Simulation summary

Q: What does HSE06+BSE give for AlSCl (R3m) (+1.6% uniaxial deformation along [11-20])?
A: The median energy of the optical transitions is 7.693 eV.

Task: estimate the PBEsol result for SnInAu6 (Fmmm).
Answer: volume 19 Å³ per atom

Task: estimate the r²SCAN result for Pt3Mo (Pmmm).
Answer: bulk modulus 286 GPa

Q: What does r²SCAN give for AlGa4P2As3 (Imm2)?
A: The formation energy is -0.5 eV per atom.

Task: estimate the LDA result for C7H5Sb (Pc) (remark: doubtful: it includes the strain energy of another functional's geometry).
Answer: formation energy 0.4 eV per atom

Task: estimate the SCAN result for Ru3Hf2N5 (I4/mmm).
Answer: magnetic moment 0.2 μB per atom

Q: What does WC give for FeLaKCl6 (P312)?
A: The largest spin moment on one atom is 3.590 μB.

Q: What does PBEsol give for Zr2W2N3 (C2/m) (-0.8% uniaxial strain along [100])?
A: The density of states within about 0.2 eV of the Fermi level is 0.257 states/eV per atom, the energy relative to the unstrained cell is 0.699 meV/atom and the uniaxial stress, positive in tension is -2.440 GPa.

Task: estimate the HSE06 result for InAg6Ni2 (Immm).
Answer: formation energy 0.1 eV per atom

Task: estimate the PBEsol result for GaScN2 (Cm) (keeping the ScAlN2 lattice).
Answer: hole mass (harmonic mean over directions) 0.332 m_e

Q: What does r²SCAN give for Al2PtTi (P21/m)?
A: The volume is 15 Å³ per atom.

Task: estimate the HSE06 result for MnMoP2 (P63/mmc) (remark: doubtful).
Answer: shear modulus (Hill average) 67.07 GPa, Young's modulus (Hill average) 171.3 GPa, elastic constant C11 204.2 GPa, elastic constant C12 85.06 GPa, elastic constant C13 93.30 GPa and elastic constant C33 199.5 GPa

Task: estimate the r²SCAN result for AlBPSb (Pm) (ε_biax = -1% in the (001) plane).
Answer: volume 19 Å³ per atom

Q: What does PET-OMat-S (machine-learned potential) give for Nb10Si6C (P-31m)?
A: The elastic constant C44 is 94.53 GPa, the Poisson's ratio (Hill average) is 0.262, the longitudinal speed of sound in a polycrystal is 6.870 km/s, the transverse speed of sound in a polycrystal is 3.901 km/s and the elastic Debye temperature is 516.6 K.

Q: What does OFR2 give for PbVO3 (P4/mmm)?
A: The computed band gap is 0.0 eV.

Q: What does r²SCAN give for Sn5SiC4 (Cm) (under an applied pressure of 8 GPa)?
A: The volume is 16 Å³ per atom.

Q: What does r2SCAN+rVV10 give for MnMg2IBr5 (Cm) (NSP calculation)?
A: The energy relative to the ferromagnetic start is 3387 meV per Mn atom.

Task: estimate the r2SCAN+rVV10 result for ZrTiS2Se2 (P-3m1).
Answer: density 4.475 g/cm³, mean distance to the nearest neighbour 2.563 Å, lattice constant a 3.608 Å, lattice constant c 11.89 Å and mean distance from the Zr site to its 6 nearest neighbours 2.657 Å

Q: What does PBEsol give for PbZnSSe (P63mc)?
A: The volume is 28 Å³ per atom.

Task: estimate the PBEsol result for trigonal barium disilicide (P-3m1) (uniaxially strained by +1.6% along [11-20], zero transverse strain).
Answer: density of states within about 0.2 eV of the Fermi level 0.383 states/eV per atom, mean Fermi velocity 5.910 10⁵ m/s, energy relative to the unstrained cell 2.303 meV/atom and uniaxial stress, positive in tension 1.681 GPa

Task: estimate the HSEsol result for In2Au2Sb (P3m1).
Answer: computed band gap 0.0 eV

Q: What does PBEsol give for Ga2Ni2Sr (P4/nmm)?
A: The volume is 17 Å³ per atom.

Task: estimate the HSE06 result for Bi12HfO20 (I23) (+3.6% biaxial strain in the (001) plane, other dimensions held).
Answer: computed band gap 3.5 eV

Q: What does rev-vdW-DF2 give for RuI3 (P63/mcm)?
A: The volume is 32 Å³ per atom.